Calculated properties

| Formula | Symmetry | Method | Result |
|---|---|---|---|
| tetragonal ScHfSb | #129 | Meep, on r²SCAN | extinction ratio of the wire grid at 248 nm 31.7 dB; WGP transmittance at 248 nm 45 % |
| trigonal SrPdTeO6 | #149 | Boltzmann equation in r²SCAN | fraction of the phonon thermal conductivity carried by interband tunneling at 300 K (r2SCAN BTE) 1.49 %; κL anisotropy (max/min) at 300 K from the r²SCAN phonon BTE 2.61; worst-direction phonon thermal conductivity kph at 300 K (Boltzmann transport, r2SCAN) 4.77 W/m·K; average relative linewidth ⟨Γ/ω⟩ at 300 K from the r2SCAN phonon Boltzmann equation 0.75 %; directionally averaged lattice contribution to the thermal conductivity at 300 K (DFT, r2SCAN) 9.91 W/m·K |